First-principles data

With DFT (r2SCAN), we obtain for K3La3Te2S4 (R-3m, no. 166) a magnetic moment per atom of 0.00 Bohr magnetons per atom.

Calculations on PrMg3Bi4 (P-3m1, no. 164) with DFT (r2SCAN) (remark: 4f moments left out) yield a magnetic moment per atom of 0.00 Bohr magnetons per atom.

With DFT (r2SCAN), we obtain for K2Mn3S4 (C2/m, no. 12) a magnetic moment per atom of 0.00 Bohr magnetons per atom.

With r2SCAN+rVV10, we obtain for RbNa5As2 (P3m1) a magnetic moment per atom of 0.00 Bohr magnetons per atom.

With r2SCAN+U, we obtain for Mn2Fe3F15 (C2/c, no. 15) a magnetic moment per atom of 0.40 Bohr magnetons per atom.

With DFT-PBE, we obtain for ScMg5Pt6Sn3 (P31m, no. 157) a magnetic moment per atom of 0.00 Bohr magnetons per atom.

With DFT (r2SCAN), we obtain for EuIr2P2 (I4/mmm) a magnetic moment per atom of 0.00 Bohr magnetons per atom.

With r2SCAN+rVV10, we obtain for Mn2NBr (P4/mmm) a magnetic moment per atom of 0.00 Bohr magnetons per atom.

With r2SCAN+rVV10, we obtain for Cs3Fe2O4 (Immm, no. 71) a magnetic moment per atom of 0.00 Bohr magnetons per atom.

Calculations on MgAu4Sn5 (C2/m) with DFT (r2SCAN) yield a magnetic moment per atom of 0.00 Bohr magnetons per atom.

With DFT (r2SCAN), we obtain for CaTiO3 (P2_1/c, no. 14) a magnetic moment per atom of 0.00 Bohr magnetons per atom.

Calculations on Li2CdGeSe4 (I-42m) with HSEsol yield a magnetic moment per atom of 0.00 Bohr magnetons per atom.

Calculations on Mo2IBrCl4 (Amm2, no. 38) with r2SCAN+U+rVV10 yield a magnetic moment per atom of 0.00 Bohr magnetons per atom.

With hybrid DFT (HSE06), we obtain for AgInSn2S6 (P-31m) a magnetic moment per atom of 0.00 Bohr magnetons per atom.

Calculations on InSnTe (R-3m, no. 166) with r2SCAN+rVV10 yield a magnetic moment per atom of 0.00 Bohr magnetons per atom.

Calculations on LiBa2AgAs2 (P-6m2, no. 187) with r2SCAN+rVV10 yield a magnetic moment per atom of 0.00 Bohr magnetons per atom.